Relaxed structures from a DFT study of RuCl3 adsorbed on Al/Ru-terminated RuAl(110)

They can include metastable forms and reference structures, such as a clean host or a free molecule. Learned potentials proposed many of the starting structures, and made any amorphous part.

A slab (Al32Cl3Ru33), relaxed in rev-vdW-DF2 with the first 32 atoms held:
68
Lattice="10.3674 0 0 -3.4558 9.7744 0 0 0 22.5" pbc="T T F"
Ru 0.864 1.222 6
Al 3.456 1.222 6
Ru 6.048 1.222 6
Al 8.639 1.222 6
Al 0 3.665 6
Ru 2.592 3.665 6
Al 5.184 3.665 6
Ru 7.776 3.665 6
Ru -0.864 6.109 6
Al 1.728 6.109 6
Ru 4.32 6.109 6
Al 6.912 6.109 6
Al -1.728 8.553 6
Ru 0.864 8.553 6
Al 3.456 8.553 6
Ru 6.048 8.553 6
Al 0 0 8.116
Ru 2.592 0 8.116
Al 5.184 0 8.116
Ru 7.776 0 8.116
Ru -0.864 2.444 8.116
Al 1.728 2.444 8.116
Ru 4.32 2.444 8.116
Al 6.912 2.444 8.116
Al -1.728 4.887 8.116
Ru 0.864 4.887 8.116
Al 3.456 4.887 8.116
Ru 6.048 4.887 8.116
Ru -2.592 7.331 8.116
Al 0 7.331 8.116
Ru 2.592 7.331 8.116
Al 5.184 7.331 8.116
Ru 0.885 1.224 10.194
Al 3.475 1.23 10.231
Ru 6.061 1.221 10.194
Al 5.167 3.647 10.226
Al -0.023 3.652 10.235
Ru 2.585 3.666 10.215
Ru 7.766 3.677 10.214
Ru -0.861 6.104 10.226
Al 1.734 6.108 10.201
Ru 4.331 6.1 10.22
Al 6.937 6.13 10.212
Ru 6.03 8.541 10.19
Ru 0.85 8.551 10.2
Al 3.452 8.553 10.223
Al 8.651 1.243 10.254
Al -1.724 8.523 10.256
Al -3.409 9.69 12.15
Al 1.647 2.517 12.31
Al 6.835 2.521 12.278
Ru 0.85 4.928 12.294
Al 8.637 4.861 12.345
Ru 6.035 4.95 12.27
Ru 2.604 7.285 12.294
Al 0.011 7.361 12.31
Al 5.16 7.388 12.35
Al 1.819 9.716 12.271
Ru 2.68 0.072 12.351
Ru 7.791 0.076 12.369
Ru 4.309 2.395 12.375
Al 3.462 4.843 12.354
Ru 9.471 2.413 12.489
Ru -2.568 7.304 12.465
Ru 0.755 1.019 14.166
Cl 8.781 1.151 14.445
Cl 3.114 1.095 14.482
Cl -2.681 8.32 14.701

A slab (Al32Cl3Ru33), relaxed in rev-vdW-DF2 with the first 32 atoms held:
68
Lattice="10.3674 0 0 -3.4558 9.7744 0 0 0 22.5" pbc="T T F"
Ru 0.864 1.222 6
Al 3.456 1.222 6
Ru 6.048 1.222 6
Al 8.639 1.222 6
Al 0 3.665 6
Ru 2.592 3.665 6
Al 5.184 3.665 6
Ru 7.776 3.665 6
Ru -0.864 6.109 6
Al 1.728 6.109 6
Ru 4.32 6.109 6
Al 6.912 6.109 6
Al -1.728 8.553 6
Ru 0.864 8.553 6
Al 3.456 8.553 6
Ru 6.048 8.553 6
Al 0 0 8.116
Ru 2.592 0 8.116
Al 5.184 0 8.116
Ru 7.776 0 8.116
Ru -0.864 2.444 8.116
Al 1.728 2.444 8.116
Ru 4.32 2.444 8.116
Al 6.912 2.444 8.116
Al -1.728 4.887 8.116
Ru 0.864 4.887 8.116
Al 3.456 4.887 8.116
Ru 6.048 4.887 8.116
Ru -2.592 7.331 8.116
Al 0 7.331 8.116
Ru 2.592 7.331 8.116
Al 5.184 7.331 8.116
Ru 0.859 1.226 10.193
Al 3.442 1.204 10.22
Ru 6.041 1.224 10.207
Al -0.005 3.659 10.214
Ru 2.591 3.661 10.217
Al 5.185 3.678 10.211
Ru 7.786 3.664 10.205
Ru -0.859 6.101 10.204
Al 1.739 6.113 10.224
Ru 4.317 6.117 10.199
Al 6.935 6.106 10.225
Ru 6.041 8.546 10.2
Ru 0.871 8.55 10.2
Al 8.616 1.221 10.259
Al -1.72 8.538 10.257
Al 3.455 8.576 10.256
Al 10.341 0.044 12.185
Al 5.257 7.263 12.249
Al 5.108 0.068 12.287
Ru 4.249 2.482 12.286
Al 6.814 2.47 12.273
Ru 0.891 4.837 12.285
Al -1.698 4.903 12.331
Al 3.465 4.936 12.338
Ru 6.085 4.878 12.299
Al 0.09 7.265 12.268
Al 1.682 2.385 12.357
Ru 9.434 2.455 12.381
Ru 2.624 7.415 12.363
Ru -0.879 9.71 12.383
Ru -2.543 7.33 12.476
Ru 7.72 0.057 12.592
Ru 6.104 8.549 14.165
Cl 3.724 8.256 14.44
Cl 8.85 1.284 14.451
Cl -1.917 8.582 14.453

A slab (Al32Cl3Ru33), relaxed in rev-vdW-DF2 with the first 32 atoms held:
68
Lattice="10.3674 0 0 -3.4558 9.7744 0 0 0 22.5" pbc="T T F"
Ru 0.864 1.222 6
Al 3.456 1.222 6
Ru 6.048 1.222 6
Al 8.639 1.222 6
Al 0 3.665 6
Ru 2.592 3.665 6
Al 5.184 3.665 6
Ru 7.776 3.665 6
Ru -0.864 6.109 6
Al 1.728 6.109 6
Ru 4.32 6.109 6
Al 6.912 6.109 6
Al -1.728 8.553 6
Ru 0.864 8.553 6
Al 3.456 8.553 6
Ru 6.048 8.553 6
Al 0 0 8.116
Ru 2.592 0 8.116
Al 5.184 0 8.116
Ru 7.776 0 8.116
Ru -0.864 2.444 8.116
Al 1.728 2.444 8.116
Ru 4.32 2.444 8.116
Al 6.912 2.444 8.116
Al -1.728 4.887 8.116
Ru 0.864 4.887 8.116
Al 3.456 4.887 8.116
Ru 6.048 4.887 8.116
Ru -2.592 7.331 8.116
Al 0 7.331 8.116
Ru 2.592 7.331 8.116
Al 5.184 7.331 8.116
Ru 0.852 1.231 10.22
Al 3.458 1.218 10.223
Ru 6.043 1.234 10.194
Al 8.628 1.2 10.225
Ru 2.587 3.645 10.19
Al 0.011 3.697 10.212
Ru 7.79 3.661 10.214
Ru -0.871 6.111 10.226
Ru 4.314 6.13 10.193
Al 6.906 6.082 10.235
Ru 0.867 8.539 10.2
Ru 6.051 8.547 10.215
Al -1.731 8.558 10.201
Al 3.457 8.574 10.231
Al 5.2 3.683 10.254
Al 1.698 6.102 10.256
Al 3.361 4.903 12.15
Al 5.099 0.066 12.271
Al 7.009 2.397 12.278
Ru -0.801 2.453 12.269
Al 8.617 4.876 12.345
Ru -2.548 7.331 12.294
Al 5.279 7.28 12.309
Al 0.025 7.351 12.31
Ru -0.911 9.77 12.294
Al 1.79 2.44 12.35
Ru 4.386 2.483 12.368
Ru 2.631 7.438 12.351
Ru 4.278 9.748 12.377
Al 6.868 9.766 12.354
Ru 6.03 4.848 12.489
Ru 0.832 4.9 12.465
Ru 4.167 5.94 14.166
Cl 5.07 3.776 14.445
Cl 3.453 8.19 14.481
Cl 1.828 5.137 14.7

A slab (Al32Cl3Ru33), relaxed in rev-vdW-DF2 with the first 32 atoms held:
68
Lattice="10.3674 0 0 -3.4558 9.7744 0 0 0 22.5" pbc="T T F"
Ru 0.864 1.222 6
Al 3.456 1.222 6
Ru 6.048 1.222 6
Al 8.639 1.222 6
Al 0 3.665 6
Ru 2.592 3.665 6
Al 5.184 3.665 6
Ru 7.776 3.665 6
Ru -0.864 6.109 6
Al 1.728 6.109 6
Ru 4.32 6.109 6
Al 6.912 6.109 6
Al -1.728 8.553 6
Ru 0.864 8.553 6
Al 3.456 8.553 6
Ru 6.048 8.553 6
Al 0 0 8.116
Ru 2.592 0 8.116
Al 5.184 0 8.116
Ru 7.776 0 8.116
Ru -0.864 2.444 8.116
Al 1.728 2.444 8.116
Ru 4.32 2.444 8.116
Al 6.912 2.444 8.116
Al -1.728 4.887 8.116
Ru 0.864 4.887 8.116
Al 3.456 4.887 8.116
Ru 6.048 4.887 8.116
Ru -2.592 7.331 8.116
Al 0 7.331 8.116
Ru 2.592 7.331 8.116
Al 5.184 7.331 8.116
Ru 0.862 1.228 10.215
Al 3.455 1.201 10.23
Ru 6.045 1.235 10.201
Al 8.643 1.217 10.201
Ru 2.598 3.645 10.194
Al 0.005 3.692 10.236
Ru 7.782 3.664 10.226
Ru -0.878 6.114 10.214
Ru 4.326 6.129 10.19
Al 6.901 6.078 10.213
Ru 0.868 8.541 10.194
Ru 6.06 8.545 10.22
Al -1.717 8.575 10.226
Al 3.453 8.556 10.223
Al 5.213 3.672 10.255
Al 1.712 6.092 10.254
Al 3.553 4.87 12.151
Ru 7.822 0.003 12.293
Al 6.887 2.424 12.311
Ru 9.459 2.446 12.295
Al 1.631 2.498 12.311
Al -1.705 4.902 12.345
Ru 7.712 7.327 12.271
Al -0.098 7.38 12.276
Al 1.813 9.708 12.272
Al 0.041 0.013 12.356
Ru 2.633 0.027 12.376
Ru 4.281 2.336 12.352
Ru 2.526 7.291 12.369
Al 5.123 7.334 12.351
Ru 0.882 4.93 12.489
Ru 6.081 4.875 12.46
Ru 2.744 3.838 14.168
Cl 1.837 6.001 14.446
Cl 3.467 1.593 14.483
Cl 5.087 4.652 14.698

A slab (Al32Cl3Ru33), relaxed in rev-vdW-DF2 with the first 32 atoms held:
68
Lattice="10.3674 0 0 -3.4558 9.7744 0 0 0 22.5" pbc="T T F"
Ru 0.864 1.222 6
Al 3.456 1.222 6
Ru 6.048 1.222 6
Al 8.639 1.222 6
Al 0 3.665 6
Ru 2.592 3.665 6
Al 5.184 3.665 6
Ru 7.776 3.665 6
Ru -0.864 6.109 6
Al 1.728 6.109 6
Ru 4.32 6.109 6
Al 6.912 6.109 6
Al -1.728 8.553 6
Ru 0.864 8.553 6
Al 3.456 8.553 6
Ru 6.048 8.553 6
Al 0 0 8.116
Ru 2.592 0 8.116
Al 5.184 0 8.116
Ru 7.776 0 8.116
Ru -0.864 2.444 8.116
Al 1.728 2.444 8.116
Ru 4.32 2.444 8.116
Al 6.912 2.444 8.116
Al -1.728 4.887 8.116
Ru 0.864 4.887 8.116
Al 3.456 4.887 8.116
Ru 6.048 4.887 8.116
Ru -2.592 7.331 8.116
Al 0 7.331 8.116
Ru 2.592 7.331 8.116
Al 5.184 7.331 8.116
Ru 0.876 1.214 10.216
Al 3.46 1.233 10.21
Ru 6.059 1.223 10.2
Al 8.638 1.229 10.219
Al -0.008 3.64 10.156
Ru 2.582 3.677 10.2
Al 5.179 3.66 10.203
Ru 7.757 3.671 10.186
Ru 4.312 6.109 10.223
Al 6.916 6.142 10.244
Al 3.444 8.532 10.228
Ru 0.871 8.576 10.195
Ru 6.05 8.555 10.234
Ru -0.864 6.082 10.251
Al 1.732 6.125 10.251
Al -1.746 8.538 10.263
Al -0.008 7.449 12.181
Al 10.22 0.091 12.281
Al 1.792 2.441 12.306
Ru 4.363 2.43 12.294
Ru -0.835 2.53 12.284
Al 6.955 2.452 12.336
Al 3.454 4.845 12.298
Ru 6.02 4.877 12.28
Al 8.571 4.885 12.313
Al 5.181 7.329 12.315
Al 1.688 9.772 12.325
Ru 4.245 9.772 12.296
Ru 2.577 0.026 12.361
Ru 0.813 4.785 12.381
Ru 2.572 7.311 12.487
Ru 7.766 7.332 12.548
Ru 0.525 6.213 14.163
Cl -2.398 9.228 14.215
Cl -1.772 5.983 14.657
Cl 2.646 6.75 14.861

A slab (Al32Cl3Ru33), relaxed in rev-vdW-DF2 with the first 32 atoms held:
68
Lattice="10.3674 0 0 -3.4558 9.7744 0 0 0 22.5" pbc="T T F"
Ru 0.864 1.222 6
Al 3.456 1.222 6
Ru 6.048 1.222 6
Al 8.639 1.222 6
Al 0 3.665 6
Ru 2.592 3.665 6
Al 5.184 3.665 6
Ru 7.776 3.665 6
Ru -0.864 6.109 6
Al 1.728 6.109 6
Ru 4.32 6.109 6
Al 6.912 6.109 6
Al -1.728 8.553 6
Ru 0.864 8.553 6
Al 3.456 8.553 6
Ru 6.048 8.553 6
Al 0 0 8.116
Ru 2.592 0 8.116
Al 5.184 0 8.116
Ru 7.776 0 8.116
Ru -0.864 2.444 8.116
Al 1.728 2.444 8.116
Ru 4.32 2.444 8.116
Al 6.912 2.444 8.116
Al -1.728 4.887 8.116
Ru 0.864 4.887 8.116
Al 3.456 4.887 8.116
Ru 6.048 4.887 8.116
Ru -2.592 7.331 8.116
Al 0 7.331 8.116
Ru 2.592 7.331 8.116
Al 5.184 7.331 8.116
Ru 0.871 1.221 10.215
Al 3.479 1.235 10.235
Ru 6.057 1.21 10.214
Al 8.656 1.24 10.225
Al -0.02 3.657 10.232
Ru 2.57 3.664 10.193
Ru 7.762 3.666 10.194
Ru -0.85 6.111 10.2
Ru 4.337 6.121 10.191
Al 6.916 6.108 10.224
Al 3.429 8.531 10.212
Al -1.734 8.554 10.201
Ru 0.86 8.558 10.226
Ru 6.035 8.561 10.22
Al 5.172 3.644 10.254
Al 1.724 6.139 10.256
Al 3.408 4.971 12.151
Al 5.188 0.026 12.345
Al 1.809 2.37 12.308
Al 6.989 2.366 12.278
Al 8.549 4.945 12.271
Al -0.011 7.3 12.31
Ru -2.603 7.377 12.294
Ru -0.849 9.733 12.294
Ru 4.334 9.711 12.269
Al -0.006 0.044 12.355
Ru -0.853 2.491 12.377
Ru 0.776 4.814 12.352
Ru 6.032 4.811 12.368
Al 5.207 7.273 12.351
Ru 4.352 2.474 12.489
Ru 2.568 7.357 12.464
Ru 2.699 3.864 14.166
Cl 5.04 3.736 14.445
Cl 0.338 3.787 14.481
Cl 2.678 6.339 14.7

A slab (Al32Cl3Ru33), relaxed in rev-vdW-DF2 with the first 32 atoms held:
68
Lattice="10.3674 0 0 -3.4558 9.7744 0 0 0 22.5" pbc="T T F"
Ru 0.864 1.222 6
Al 3.456 1.222 6
Ru 6.048 1.222 6
Al 8.639 1.222 6
Al 0 3.665 6
Ru 2.592 3.665 6
Al 5.184 3.665 6
Ru 7.776 3.665 6
Ru -0.864 6.109 6
Al 1.728 6.109 6
Ru 4.32 6.109 6
Al 6.912 6.109 6
Al -1.728 8.553 6
Ru 0.864 8.553 6
Al 3.456 8.553 6
Ru 6.048 8.553 6
Al 0 0 8.116
Ru 2.592 0 8.116
Al 5.184 0 8.116
Ru 7.776 0 8.116
Ru -0.864 2.444 8.116
Al 1.728 2.444 8.116
Ru 4.32 2.444 8.116
Al 6.912 2.444 8.116
Al -1.728 4.887 8.116
Ru 0.864 4.887 8.116
Al 3.456 4.887 8.116
Ru 6.048 4.887 8.116
Ru -2.592 7.331 8.116
Al 0 7.331 8.116
Ru 2.592 7.331 8.116
Al 5.184 7.331 8.116
Ru 0.881 1.249 10.184
Al 3.445 1.203 10.22
Ru 6.045 1.229 10.218
Al 8.622 1.224 10.215
Al -0.006 3.682 10.228
Ru 2.597 3.658 10.21
Al 5.185 3.67 10.23
Ru 7.771 3.664 10.212
Ru -0.886 6.125 10.221
Al 1.716 6.102 10.19
Ru 4.308 6.106 10.193
Al 6.912 6.119 10.227
Ru 6.04 8.535 10.21
Ru 0.856 8.555 10.223
Al 3.449 8.572 10.24
Al -1.728 8.566 10.265
Al 0.011 0.035 12.121
Ru 4.304 2.394 12.287
Ru 9.485 2.433 12.306
Al 1.688 2.465 12.34
Al 6.878 2.455 12.341
Al 3.526 4.835 12.339
Al -1.661 4.863 12.323
Ru 0.92 4.919 12.305
Ru 6.088 4.902 12.298
Al -0.021 7.336 12.297
Ru 2.572 7.255 12.283
Al 5.14 7.317 12.285
Al 1.776 9.726 12.316
Ru 7.784 0.031 12.404
Ru 2.599 0.038 12.48
Ru 7.734 7.292 12.491
Ru -2.84 9.266 14.351
Cl 5.178 9.259 14.654
Cl -0.587 9.549 14.844
Cl 7.646 6.966 14.868
